DFT results

crystal; symmetry; system; functional; surface energy σ [J m⁻²]
Ti5S4; I4/m; (110) surface, 6.6 Å film; DFT (PBEsol); 0.74
AlCo2Zr2; Immm; (010) facet, 15.6 Å thick layer; DFT (r2SCAN); 2.19
LaNiP2Rh; P4/nmm; (100) facet, 6.1 Å thick layer; PET-OMat-S (machine-learned potential); 1.06
BiCsF6Hg; P312; (11-20) facet, 6.2 Å thick layer; DFT (PBEsol); 0.16